crystal  symmetry  functional  result
Ba2CaB6O12  No. 148  r2SCAN  average on-site force constant of Ba 91 N/m; average on-site force constant of Ca 142 N/m; average on-site force constant of B 655 N/m; average on-site force constant of O 391 N/m
SrGeOS  No. 57  r2SCAN  average on-site force constant of Sr 94 N/m; average on-site force constant of Ge 201 N/m; average on-site force constant of O 156 N/m; average on-site force constant of S 100 N/m
Ca3Co(SeO3)4  No. 88  r2SCAN+U  average on-site force constant of Ca 112 N/m; average on-site force constant of Co 201 N/m; average on-site force constant of Se 576 N/m; average on-site force constant of O 233 N/m
C2H6ClCuSe  No. 14  r2SCAN+rVV10  average on-site force constant of Cu 66 N/m; average on-site force constant of C 732 N/m; average on-site force constant of H 224 N/m; average on-site force constant of Se 289 N/m; average on-site force constant of Cl 56 N/m
AgBiSCl2  No. 63  r2SCAN  average on-site force constant of Ag 53 N/m; average on-site force constant of Bi 96 N/m; average on-site force constant of S 127 N/m; average on-site force constant of Cl 47 N/m
LiInP2O7  No. 4  r2SCAN  average on-site force constant of Li 57 N/m; average on-site force constant of In 293 N/m; average on-site force constant of P 1027 N/m; average on-site force constant of O 368 N/m
Ba2Bi2O2Se3  No. 12  r2SCAN+rVV10  average on-site force constant of Ba 91 N/m; average on-site force constant of Bi 149 N/m; average on-site force constant of O 134 N/m; average on-site force constant of Se 64 N/m
CsErS2  No. 166  r2SCAN+rVV10  average on-site force constant of Cs 39 N/m; average on-site force constant of Er 135 N/m; average on-site force constant of S 98 N/m
Sr2BiInO6  No. 14  r2SCAN  average on-site force constant of Sr 111 N/m; average on-site force constant of Bi 469 N/m; average on-site force constant of In 255 N/m; average on-site force constant of O 152 N/m
Ag4Ni3Sb2O10  No. 12  r2SCAN+U  average on-site force constant of Ag 128 N/m; average on-site force constant of Ni 214 N/m; average on-site force constant of Sb 558 N/m; average on-site force constant of O 223 N/m
LaAuO2  No. 71  r2SCAN  average on-site force constant of La 185 N/m; average on-site force constant of Au 197 N/m; average on-site force constant of O 164 N/m
Ba2ZnSc(BO3)3  No. 2  r2SCAN  average on-site force constant of Ba 105 N/m; average on-site force constant of Zn 173 N/m; average on-site force constant of Sc 263 N/m; average on-site force constant of B 611 N/m; average on-site force constant of O 307 N/m
MgIn  No. 123  r2SCAN  average on-site force constant of Mg 44 N/m; average on-site force constant of In 52 N/m
Cr3MoSe8  No. 6  r2SCAN+rVV10  average on-site force constant of Cr 214 N/m; average on-site force constant of Mo 309 N/m; average on-site force constant of Se 148 N/m
CaAuAs  No. 194  r2SCAN  average on-site force constant of Ca 51 N/m; average on-site force constant of Au 86 N/m; average on-site force constant of As 115 N/m
BaCu2S2  No. 62  r2SCAN  average on-site force constant of Ba 86 N/m; average on-site force constant of Cu 46 N/m; average on-site force constant of S 104 N/m
CaSc2TiO6  No. 146  r2SCAN  average on-site force constant of Ca 159 N/m; average on-site force constant of Sc 255 N/m; average on-site force constant of Ti 328 N/m; average on-site force constant of O 189 N/m
SrHfO3  No. 62  r2SCAN  average on-site force constant of Sr 106 N/m; average on-site force constant of Hf 380 N/m; average on-site force constant of O 181 N/m
TaS2  No. 166  r2SCAN+rVV10  average on-site force constant of Ta 203 N/m; average on-site force constant of S 170 N/m
SbBO3  No. 9  r2SCAN+rVV10  average on-site force constant of Sb 314 N/m; average on-site force constant of B 593 N/m; average on-site force constant of O 317 N/m
Zr2SeS3  C2/m  r2SCAN+rVV10  average on-site force constant of Zr 166 N/m; average on-site force constant of Se 118 N/m; average on-site force constant of S 125 N/m
SrS2  No. 140  r2SCAN  average on-site force constant of Sr 79 N/m; average on-site force constant of S 122 N/m
Mg3SnTe4  No. 13  r2SCAN+rVV10  average on-site force constant of Mg 42 N/m; average on-site force constant of Sn 59 N/m; average on-site force constant of Te 66 N/m
Ca4AsNTe  No. 63  r2SCAN+rVV10  average on-site force constant of Ca 91 N/m; average on-site force constant of As 64 N/m; average on-site force constant of N 143 N/m; average on-site force constant of Te 79 N/m